Calculated properties

crystal	case	method	remark	result
monoclinic hafnium oxide	La_{Hf}–C_{O} pair, O site in a shell of 4 Hf, mean radius 2.20 Å, charge states -1 and -2 with net moments of 0 μB and 1 μB respectively, the -1 state being metastable	DD-r2SCAN	a lower electronic state was found	mass-weighted displacement ΔQ between charge states -1 and -2 2.58 amu^½ Å; maximum displacement of any atom between the q = -1 and q = -2 geometries 0.15 angstrom
amorphous In-Zn-O with In:Zn = 5:1	O atom (bonded to 4 In; 3.49 Å from the defect) at interstitial H (charge +1; as a hydroxyl; nearest metals Zn at 2.5 Å, Zn at 2.5 Å, In at 2.7 Å, In at 2.7 Å and In at 2.8 Å)	DFT (r2SCAN)	not checked against measurements; a learned potential made the glass; without the cell's charged background, about 0.2 eV higher per unit of positive charge; with the core hole its sign may differ	initial-state chemical shift of the O 1s binding energy from its mean in the defect-free film 0.12 eV; ΔEB(O 1s, initial state) with respect to the same site in the defect-free cell -0.06 eV
α-cristobalite SiO2(101) with 4.9 single silanols per nm²	reaction O-H* + BCl3 + MeNH2 → O-BCl2* + MeNH2·HCl (first ligand exchange), 1.63 nm² cell	r2SCAN+rVV10	-	theoretical HOMO–LUMO gap of the thin slab before reaction (including surface states) 6.71 eV; theoretical energy gap of the reacted thin slab including surface states once any gaseous product has left 6.33 eV
Nb substituting for one Si atom 2.1 Å beneath the Ru/Si-terminated (110) surface of CsCl-type RuSi	-	r2SCAN+rVV10 on rescaled rev-vdW-DF2 geometries	the same calculation in rev-vdW-DF2 missed its lab check on pure metals	ΔE_sub (Nb from Nb(s), Si to Si(s)) 0.20 eV; energy change on moving the impurity to this site from an equivalent site 4.2 Å below the surface -0.37 eV
zinc oxide	point defect N_{i}, charge state +1, 2 unpaired electrons, free-carrier scattering neglected, defect concentration 1 × 10²⁰ cm⁻³, T = 300 K, RTA	HSE06 (partly with r2SCAN force constants) + T-matrix and Boltzmann transport	the same calculation in r2SCAN missed its lab check on dopants that give free carriers; the defect's scattering is probably a little low; leaves out scattering by the defect's spin or reorientation; from a small supercell, whose images affect the defect strongly	phonon frequency at 50% cumulative lattice thermal conductivity 1.8 THz; Λph at 50% cumulative κph 200 nm
gaseous RuCl2(CO)3	name: tricarbonyldichlororuthenium	G0W0@ωB97X-D3(BJ)//ωB97X-D3(BJ)	not checked against measurements	binding energy of occupied level 7 counted down from the HOMO, degenerate levels counted once 12.3 eV; binding energy of occupied level 8 counted down from the HOMO, degenerate levels counted once 12.6 eV; binding energy of occupied level 9 counted down from the HOMO, degenerate levels counted once 17.2 eV; binding energy of occupied level 10 counted down from the HOMO, degenerate levels counted once 17.7 eV; binding energy of occupied level 11 counted down from the HOMO, degenerate levels counted once 20.4 eV; binding energy of occupied level 12 counted down from the HOMO, degenerate levels counted once 23.7 eV
a-InGaZnO (In:Ga:Zn = 4:2:3)	O atom (neighbours Ga at 1.86 Å (which has 3 O), Zn at 2.04 Å (4 O), In at 2.21 Å (5 O), In at 2.29 Å (6 O); 3.42 Å from the defect) at an O vacancy holding one H (charge 0; as H on metal; the missing O was bonded to 1 In, 1 Ga and 2 Zn; nearest metals Zn at 1.8 Å, Ga at 1.9 Å, Zn at 2.1 Å, In at 2.6 Å and Zn at 3.3 Å)	DFT (r2SCAN)	a learned potential made the glass; it may ionize in a larger cell; this form is never the stable one in HSE06	integrated s spin density within the atom's PAW sphere 0.010 electrons; p-projected spin density integrated over the atomic PAW sphere 0.037 electrons
gas-phase dissociative electron attachment e⁻ + PtCl2(PMe3) → PtCl2⁻ + PMe3	-	ωB97M-V//ωB97X-D3(BJ)	not checked against measurements	thermodynamic energy threshold E_thr at 0 K -0.59 eV
silicon	H_{i}–Ag_{Si} pair, global-minimum configuration found for each charge state	DFT (r2SCAN)	-	algebraically smallest eigenvalue of Pij, the elastic dipole tensor, in the -1 charge state with EF at the valence-band edge (positive if the crystal expands) 0.3 eV; median eigenvalue of Pij for q = -1 and EF = Ev (positive = lattice expansion) 5.4 eV; P1 in the -1 charge state for EF = Ev (elastic dipole principal values ordered P1 ≥ P2 ≥ P3, positive for dilatation of the crystal) 10.2 eV
crystalline GaSb (F-43m) containing 6.25 Cd_Ga impurities per hundred Ga sites (1.1×10²¹ cm⁻³)	ordered doping with neutral centers, lattice parameters constrained to undoped r2SCAN+rVV10 values, excluding spin-orbit coupling	DFT (r2SCAN)	not checked against measurements	rms hole–impurity matrix element times supercell volume at momentum transfer 0.73 Å⁻¹, 0.32 eV from the band edge 100 eV Å³
Cl/NH-terminated β-Si3N4(0001) (6.0 Cl/nm², 6.0 NH/nm²)	etch step (*N)2(*NH)SiCl + HF(g) + NH3(g) → (*N)2SiClF + *NH2 + NH3(g) (HF breaking the Si-N back bond (to *NH), with NH3 as the proton's relay), 1.50 nm² supercell	HSE06-D3(BJ)//r2SCAN+rVV10	not checked against measurements; other bonds change too; the path runs on past a lower adduct	E_rxn (non-interacting products minus non-interacting reactants) 1.43 eV; energy of reaction from infinitely separated reactants to surface-bound products prior to desorption 1.25 eV; desorption energy of the gas-phase product 0.19 eV
a-InGaZnO (In:Ga:Zn = 2:1:3)	O atom (neighbours Ga at 1.79 Å (which has 4 O), In at 2.13 Å (5 O), In at 2.17 Å (4 O); 2.68 Å from the defect) at an O vacancy (charge 0; the missing O was bonded to 1 In, 2 Ga and 1 Zn; nearest metals Ga at 1.5 Å, In at 1.9 Å, Zn at 2.0 Å, Ga at 2.4 Å and In at 3.2 Å), 1 eV broadening applied, energy calibrant: measured ZnO peak	LAK with a full core hole on r2SCAN geometries	not checked against measurements; a learned potential made the glass	oxygen K-edge photoabsorption cross section at peak 1 of 4 1.00 Mb; absolute height of the 2nd of 4 peaks in the oxygen K-edge absorption spectrum 0.60 Mb; absolute height of the 3rd of 4 oxygen K-edge absorption peaks 0.80 Mb; σ_peak (O K-edge, peak 4 of 4) 0.49 Mb